Within LDA, a neutral Te vacancy (site 2 of 3) in Ba2AlTe4 (P21/m) (28-atom cell) (remark: doubtful: the cells may differ in a second way, such as a distortion that only some of them made, so their differences needn't come from the stated change) is found to have an electronic DOS in a window of about ±0.4 eV centered on the Fermi energy of 0.056 states/eV per atom.
Neutral antisite vanadium on the Cr sublattice (next to 1 Cr and 7 V) in V$_{13}$Cr$_{3}$ (Amm2) (32-atom cell) was studied in LDA, where its electronic DOS in a window of about ±0.4 eV centered on the Fermi energy equals 1.416 states/eV per atom.
Pb substituting for Ge (site 2 of 2) in Y2Ge (P31m) (1 in 9) was studied in r2SCAN, where its electronic DOS in a window of about ±0.4 eV centered on the Fermi energy equals 1.103 states/eV per atom.
Neutral antisite Hf on the Cu sublattice (Hf$_{\mathrm{Cu}}$) in Hf$_{4}$CuZn (P4/mcc) (24-atom cell) was studied in BLYP, where its electronic DOS in a window of about ±0.4 eV centered on the Fermi energy equals 1.045 states/eV per atom.
The neutral Ti vacancy (V$_{\mathrm{Ti}}$) (next to 2 C and 1 N) in Ti$_{8}$C$_{3}$N$_{2}$ (C2/m) (26-atom cell) was studied in LDA, where its electronic DOS in a window of about ±0.4 eV centered on the Fermi energy equals 0.545 states/eV per atom.
Ta$_{5}$MoN$_{6}$ (P31m) was studied in r2SCAN+SOC, where its electronic DOS in a window of about ±0.4 eV centered on the Fermi energy equals 0.285 states/eV per atom.
A neutral Au-on-Cu antisite in Au4Cu (C2/m) (30-atom cell) was studied in r2SCAN+SOC, where its electronic DOS in a window of about ±0.4 eV centered on the Fermi energy equals 0.279 states/eV per atom.
Within PBEsol, a neutral C interstitial in CuIn4 (C2/m) (30-atom cell) is found to have an electronic DOS in a window of about ±0.4 eV centered on the Fermi energy of 0.387 states/eV per atom.